First-principles data

Crystal; Space group; Method; Result
Li5PS4F2; Amm2; r²SCAN+SOC; "spin-splitting energy ΔE (VB) 0.00 meV; energy separation of the spin-split conduction bands 0.00 meV"
TaBe; Cmcm; r2SCAN meta-GGA; "ε′(633 nm) -1.5; Im(ε) at 633 nm 9.0"
CaTiAs2; R-3m; r2SCAN meta-GGA; "nearest-neighbour bond length d(Ti–As) 2.63 Å; nearest-neighbour bond length d(Ca–As) 2.93 Å"
Zr4CO; P2/m; r2SCAN meta-GGA; "magnetisation μ_0M 0.087 T; spin polarisation at the Fermi level -12 %"
Mg2CrV3S8; R-3m; r2SCAN meta-GGA; "mean atoms-in-molecules (AIM) charge on Mg 1.67 e; mean atoms-in-molecules (AIM) charge on Cr 1.44 e; mean atoms-in-molecules (AIM) charge on V 1.58 e; mean atoms-in-molecules (AIM) charge on S -1.19 e"
Ba12Ag6Al; Im-3; r2SCAN meta-GGA; electric field gradient (EFG) V_zz at aluminum nuclei 0.00 ×10²¹ V/m²
TiV6Mo5; Cmmm; r2SCAN meta-GGA; "Ti 3d electron count per atom (filled states) 2.9; centroid of the occupied Ti 3d PDOS (E_F = 0) -1.45 eV; V 3d electron count per atom (filled states) 3.9; centroid of the occupied V 3d PDOS (E_F = 0) -1.54 eV; Mo 4d electron count per atom (filled states) 5.4; centroid of the occupied Mo 4d PDOS (E_F = 0) -2.11 eV"
Rh; P63/mmc; r2SCAN meta-GGA; ρλ along the worst axis 4.20 ×10⁻¹⁶ Ω m²
PdGaRhO6; P42nm; r2SCAN meta-GGA; magnetic moment 0.00 μB/atom
SrSn(PO4)2; C2/m; r²SCAN+SOC; "spin-splitting energy ΔE (VB) 0.00 meV; valence-band spin-splitting constant 0.00 eV Å; energy separation of the spin-split conduction bands 0.00 meV; coefficient α of the linear-in-k spin splitting in the conduction band 0.00 eV Å"
Ag2OF3; P-1; r²SCAN+rVV10; "K/μ 3.09; v_l 3.62 km/s; v_t 1.72 km/s; Debye-averaged speed of sound 1.94 km/s; Debye temperature 241 K; glass limit of κ_lat 0.68 W/(m K)"
Li4Ca5Pt4; I4/m; r2SCAN meta-GGA; electron count per formula unit in the interstitial region 0.09
BaYCuS3; P21/m; r²SCAN+SOC; "spin-splitting energy ΔE (VB) 0.00 meV; valence-band spin-splitting constant 0.00 eV Å; energy separation of the spin-split conduction bands 0.00 meV; coefficient α of the linear-in-k spin splitting in the conduction band 0.00 eV Å"
SrZnCo2F8; P2/m; HSE06 hybrid DFT; computed E_g (direct) 5.01 eV
SrNiIn6; P4/mmm; r2SCAN meta-GGA; "Ni 3d electron count per atom (filled states) 8.9; centroid of the occupied Ni 3d PDOS (E_F = 0) -1.71 eV; In 5s electron count per atom (filled states) 1.1; centroid of the occupied In 5s PDOS (E_F = 0) -5.90 eV; In 5p electron count per atom (filled states) 2.2; centroid of the occupied In 5p PDOS (E_F = 0) -3.18 eV"
BaMgIn11; C2/m; r2SCAN meta-GGA; second-order elastic constant C46 -0.6 GPa